{"formula": "Ir(111) with adsorbed CHCHCCHO", "xc": "RPBE//rev-vdW-DF2", "remark": "the same calculation in rev-vdW-DF2 missed its lab check", "formation energy (against CH4(g), H2O(g) and H2(g)) [eV]": 5.79}
{"formula": "F on O's site in amorphous In-Zn oxide (In:Zn = 1:3)", "case": "at an O site originally bonded to Zn at 1.97 Å, Zn at 1.99 Å, Zn at 2.06 Å, In at 2.22 Å, Fermi level at the conduction band minimum, against ½F2 and ½O2", "xc": "DFT-r2SCAN", "remark": "a learned potential made the glass; not checked against measurements; one site in one model", "formation energy (charge +1) [eV]": -1.20}
{"formula": "oxygen vacancy in amorphous In–Ga–Zn–O (In:Ga:Zn = 3:1:2)", "case": "averaged over 4 sites, each O site surrounded by 3 In + 1 Zn, Fermi level at the conduction band minimum, referenced to ½O2", "xc": "DFT-HSE06", "remark": "a learned potential made the glass; not checked against measurements", "formation energy (charge +2) [eV]": 2.26}
{"formula": "CCCHCHCCC adsorbed on Ru(0001)", "xc": "RPBE//rev-vdW-DF2", "remark": "the same calculation in rev-vdW-DF2 missed its lab check", "formation energy (against CH4(g) and H2(g)) [eV]": 10.51}
{"formula": "Cu(111) with adsorbed CHC(O)CH2O", "xc": "RPBE//rev-vdW-DF2", "remark": "the same calculation in rev-vdW-DF2 missed its lab check", "formation energy (against CH4(g), H2O(g) and H2(g)) [eV]": 6.84}
{"formula": "W(110) with adsorbed W(CH)", "xc": "RPBE//rev-vdW-DF2", "remark": "the same calculation in rev-vdW-DF2 missed its lab check", "formation energy (against W(s), CH4(g) and H2(g)) [eV]": 1.85}
{"formula": "Si vacancy near the interface of SiO2 on Si(001) under 1.5% biaxial compression", "case": "Si side of interface 1, depth 7.7 Å, site with 4 Si neighbors, E_F = E_VBM of Si, Si reference", "xc": "HISS", "remark": "one site in one model; not checked against measurements", "formation energy (charge +2) [eV]": 4.32, "formation energy (charge +1) [eV]": 4.10, "formation energy (charge 0) [eV]": 4.32, "formation energy (charge -1) [eV]": 5.18, "formation energy (charge -2) [eV]": 6.24}
{"formula": "interstitial chlorine in amorphous InGaZnO4", "case": "at a site where it rests at charge -1 as a chloride ion, with Cl bonded to Ga at 2.50 Å, In at 2.66 Å, Zn at 2.77 Å, In at 2.96 Å, Fermi level at the conduction band minimum, against ½Cl2", "xc": "DFT-r2SCAN", "remark": "a learned potential made the glass; not checked against measurements; one site in one model", "formation energy (charge -1) [eV]": -0.85}
{"formula": "N on O's site in amorphous In-Zn oxide (In:Zn = 2:1)", "case": "at an O site originally bonded to Zn at 2.09 Å, In at 2.15 Å, In at 2.17 Å, In at 2.21 Å, Fermi level at the conduction band minimum, against ½N2 and ½O2", "xc": "HISS", "remark": "a learned potential made the glass; not checked against measurements, and a related check on crystals missed; one site in one model", "formation energy (charge +1) [eV]": 5.13, "formation energy (charge -1) [eV]": 4.00}
{"formula": "F interstitial in amorphous In-Zn-O (In:Zn = 5:1)", "case": "mean across sites, E_F at CBM, reservoir ½F2", "xc": "HSE06 (relaxed in HSE06)", "remark": "a learned potential made the glass; not checked against measurements", "formation energy (charge -1) [eV]": -2.79}
{"formula": "O* on Al-terminated Al3Ta(110) (* = surface-bound atom)", "xc": "optB88-vdW//rev-vdW-DF2", "remark": "the same calculation in rev-vdW-DF2 missed its lab check", "formation energy (against H2O(g) and H2(g)) [eV]": -1.73}
{"formula": "interstitial O in a non-crystalline In-Ga-Zn mixed oxide (In:Ga:Zn = 3:2:1 by moles of metal)", "case": "at a site where it rests at charge 0 as a peroxide ion, with O bonded to Ga at 1.91 Å, In at 2.16 Å, and O bonded to Zn at 1.98 Å, Ga at 2.01 Å, Fermi level at the conduction band minimum, against ½O2", "xc": "DFT-r2SCAN", "remark": "a learned potential made the glass; not checked against measurements, and a related check on crystals missed; one site in one model", "formation energy (charge 0) [eV]": 0.70, "formation energy (charge -2) [eV]": -0.81}
{"formula": "Mo(110) with adsorbed MoO2(C2H5)Cl", "xc": "r2SCAN+rVV10//rev-vdW-DF2", "remark": "the same calculation in rev-vdW-DF2 missed its lab check", "formation energy (against Mo(s), CH4(g), HCl(g), H2O(g) and H2(g)) [eV]": -3.24}
{"formula": "N on O's site in amorphous In-Ga oxide (In:Ga = 1:2)", "case": "at an O site originally bonded to Ga at 1.89 Å, Ga at 2.10 Å, In at 2.21 Å, In at 2.24 Å, Fermi level at the conduction band minimum, against ½N2 and ½O2", "xc": "HSE06 (relaxed in HSE06)", "remark": "a learned potential made the glass; not checked against measurements, and a related check on crystals missed; one site in one model", "formation energy (charge +1) [eV]": 5.15, "formation energy (charge 0) [eV]": 4.56, "formation energy (charge -1) [eV]": 3.43}
{"formula": "Ni(111) with adsorbed CHCHCHCHCCHC", "xc": "RPBE//rev-vdW-DF2", "remark": "the same calculation in rev-vdW-DF2 missed its lab check", "formation energy (against CH4(g) and H2(g)) [eV]": 10.25}
{"formula": "one absorbed water molecule (undissociated or split into a hydroxyl pair) in an amorphous oxide with cation ratio In:Ga:Zn = 1:3:6", "case": "mean over sites beside voids, Fermi level at the conduction band minimum, against water vapour", "xc": "DFT-HSE06", "remark": "a learned potential made the glass; not checked against measurements, and a related check on crystals missed; without dispersion", "formation energy (charge 0, as two hydroxyls) [eV]": -0.99, "formation energy (charge 0, as a whole molecule) [eV]": -0.55}
{"formula": "O vacancy occupied by a single H atom in amorphous In-Ga-Zn-O (In:Ga:Zn = 2:1:1)", "case": "site mean, E_F set to the CBM, μ values = ½E(O2) and ½E(H2)", "xc": "HSE06 (relaxed in HSE06)", "remark": "a learned potential made the glass; not checked against measurements; some of its traps are shallow in r2SCAN, and may ionise in a larger cell", "formation energy (charge -1) [eV]": 4.75}
{"formula": "Mo(N(CH3)2)4(NH) adsorbed on Mo/N-terminated β-Mo2N(001)", "xc": "RPBE//rev-vdW-DF2", "remark": "the same calculation in rev-vdW-DF2 missed its lab check", "formation energy (against Mo(s), CH4(g), NH3(g) and H2(g)) [eV]": 9.97}
{"formula": "atomic H adsorbed on Si-terminated C54-TiSi2(111) precovered with 8.8 Br per nm²", "case": "surface cell area 1.36 nm²", "xc": "rev-vdW-DF2", "remark": "this method missed its lab check on clean surfaces; the surface itself rearranges; the layer has a lower arrangement that the search missed; the search may have missed a lower arrangement of the layer; may include a further rebuilding of the surface; the layer is metastable", "formation energy (against H2(g)) [eV]": -0.39, "change in adsorption energy from the clean surface (positive if weaker) [eV]": -0.13}
{"formula": "Co(tmeda)Cl adsorbed on Co/Si-terminated CoSi(100) precovered with 15.4 Si per nm²", "case": "1.56 nm² cell, tmeda: tetramethylethylenediamine", "xc": "optB88-vdW//rev-vdW-DF2", "remark": "the same calculation in rev-vdW-DF2 missed its lab check on clean surfaces; the surface itself rearranges; an adsorbed state may be short-lived; the layer is metastable", "formation energy (against Co(s), CH4(g), NH3(g), HCl(g) and H2(g)) [eV]": 2.93}
{"formula": "interstitial O2 molecule in a-InGaZnO of composition In:Ga:Zn = 1:3:2", "case": "site beside a cavity, triplet O2 when q = 0, no metal–O bond at either end, n-type limit with E_F at the CBM, vs. O2 gas", "xc": "HSE06 (relaxed in HSE06)", "remark": "a learned potential made the glass; not checked against measurements, and a related check on crystals missed; without dispersion; one site in one model", "formation energy (charge 0) [eV]": 0.98, "formation energy (charge -1) [eV]": 0.32, "formation energy (charge -2) [eV]": -0.85}
{"formula": "cyclo[CCHCHCHCH] adsorbed on Al-terminated γ-TiAl(110)", "xc": "rev-vdW-DF2", "remark": "this method missed its lab check", "formation energy (against CH4(g) and H2(g)) [eV]": 5.81}
{"formula": "Ni(CH3N(CH3)CH2CHN(CH3)CH3)Cl2* on Al–Ni-terminated NiAl(110)", "xc": "r2SCAN+rVV10//rev-vdW-DF2", "remark": "the same calculation in rev-vdW-DF2 missed its lab check; some starts fell apart, so it may be short-lived", "formation energy (against Ni(s), CH4(g), NH3(g), HCl(g) and H2(g)) [eV]": 3.92}
{"formula": "Ta(HN(CH3)2)(N(CH3)2)2(NH2) adsorbed on N-terminated ε-TaN(10-11)", "xc": "rev-vdW-DF2", "remark": "this method missed its lab check", "formation energy (against Ta(s), CH4(g), NH3(g) and H2(g)) [eV]": 0.75}